Calculated properties

Q: What does detailed balance with unit sticking on optB88-vdW//rev-vdW-DF2 give for ZrF4 adsorbed on Al-terminated D023-ZrAl3(110) (remark: the same calculation in rev-vdW-DF2 missed its lab check on binding energies)?
A: The log10(k_des/s⁻¹) at 200 °C is -5.7, the log10(k_des/s⁻¹) at 300 °C is -1.7 and the log10(k_des/s⁻¹) at 400 °C is 1.1.

Q: What does detailed balance with unit sticking on r2SCAN+rVV10//rev-vdW-DF2 give for C2H4* on Hf/N-terminated HfN(100) (remark: the same calculation in rev-vdW-DF2 missed its lab check on binding energies)?
A: The log10(k_des/s⁻¹) at 200 °C is 0.8, the log10(k_des/s⁻¹) at 300 °C is 3.5 and the log10(k_des/s⁻¹) at 400 °C is 5.3.

Q: What does detailed balance with unit sticking on r2SCAN+rVV10//rev-vdW-DF2 give for AlH2(CH2CHCH2) adsorbed on Al-terminated NiAl(100) (remark: the same calculation in rev-vdW-DF2 missed its lab check on binding energies; some starts fell apart, so it may be short-lived)?
A: The log10(k_des/s⁻¹) at 200 °C is -18.8, the log10(k_des/s⁻¹) at 300 °C is -12.2 and the log10(k_des/s⁻¹) at 400 °C is -7.6.

Q: What does detailed balance with unit sticking on r2SCAN+rVV10//rev-vdW-DF2 give for Ti(CH3CH(CH3)O)4 adsorbed on Si/Ti-terminated Ti5Si3(0001) (remark: the same calculation in rev-vdW-DF2 missed its lab check on binding energies; run without spin, with rev-vdW-DF2's change with spin added)?
A: The log10(k_des/s⁻¹) at 200 °C is -20.0, the log10(k_des/s⁻¹) at 300 °C is -12.6 and the log10(k_des/s⁻¹) at 400 °C is -7.4.

Q: What does detailed balance with unit sticking on r2SCAN+rVV10//rev-vdW-DF2 give for SiF3I adsorbed on the (110) facet of Mo5Si3 with Si as the terminating layer (remark: the same calculation in rev-vdW-DF2 missed its lab check on binding energies)?
A: The log10(k_des/s⁻¹) at 200 °C is 12.2, the log10(k_des/s⁻¹) at 300 °C is 12.8 and the log10(k_des/s⁻¹) at 400 °C is 13.2.

Task: estimate the detailed balance with unit sticking on rev-vdW-DF2 result for C2H2 adsorbed on Ir(100) (remark: this method missed its lab check on binding energies).
Answer: log10(k_des/s⁻¹) at 200 °C -21.8, log10(k_des/s⁻¹) at 300 °C -15.0 and log10(k_des/s⁻¹) at 400 °C -10.3

Q: What does detailed balance with unit sticking on rev-vdW-DF2 give for AlCl adsorbed on the (10-11) facet of Ni2Al3 with Al as the terminating layer (remark: this method missed its lab check on binding energies)?
A: The log10(k_des/s⁻¹) at 200 °C is -7.1, the log10(k_des/s⁻¹) at 300 °C is -3.1 and the log10(k_des/s⁻¹) at 400 °C is -0.4.

Task: estimate the detailed balance with unit sticking on r2SCAN+rVV10//rev-vdW-DF2 result for AlF on Rh(100) (remark: the same calculation in rev-vdW-DF2 missed its lab check on binding energies).
Answer: log10(k_des/s⁻¹) at 200 °C -28.2, log10(k_des/s⁻¹) at 300 °C -20.5 and log10(k_des/s⁻¹) at 400 °C -15.2